Calculated properties

Mg₂AsH (R-3m) / PBEsol / volume per atom: 21.9 Å³ per atom
cubic SrF₂ (Fm-3m), sheared by +1.5% between the [001] and [110] axes / HSE06+BSE / binding energy E_b of the lowest-energy direct exciton: 1.286 eV / first bright exciton energy E_X: 7.821 eV / n at 589 nm including e–h interaction: 1.562; vs measured: unstrained SrF2 (Fm-3m): refractive index = 1.43 (single crystal, at 1064 nm)
SrMgAsO₄F (C2/c), in the CaMgAsO₄F lattice / r2SCAN / softest optical mode frequency at q = 0 (negative if unstable): 47.37 1/cm / mean high-frequency relative permittivity: 2.834 / n_∞ (orientational average): 1.683
CaLa₂Au (R-3m) / HSE06 / bulk modulus B_0: 20 GPa
Nb₂SnSSe₅ (P3m1) / HSE06+D3(BJ) / density of states within about 0.2 eV of the Fermi energy: 0.406 states/eV per atom
Hf₂Zr₂C (P-3m1) / WC / density of states within about 0.2 eV of the Fermi energy: 0.705 states/eV per atom
Cd₅HgSe₄Te₂ (P3m1), +1.5% strain applied along the [11-20] axis / M06-2X / calculated energy band gap: 2.93 eV
Pb4S2SeTe (I-4m2) / HISS / calculated energy band gap: 0.59 eV
La2Ir2GeSi (P4mm) / PET-MAD-S 1.6 (machine-learned potential) / bulk modulus B_0: 55 GPa
CdHg4Se4Te (I-4m2) / HISS / calculated energy band gap: 0.32 eV
PdCoO₂ delafossite, biaxially strained by -1.6% in the (10-10) plane / PBEsol / volume per atom: 9.9 Å³ per atom
RhAs (Pnma) / r2SCAN+rVV10 / density of states within about 0.4 eV of the Fermi energy: 0.435 states/eV per atom